tetragonal YOCl (P4/nmm), (100) slab, 5.8 Å slab
functional: DFT (r2SCAN)
specific surface energy: 1.0 J/m2

Co3 Pd1 (I4/mmm), (100) slab, 7.2 Å slab
functional: DFT (r2SCAN)
specific surface energy: 2.1 J/m2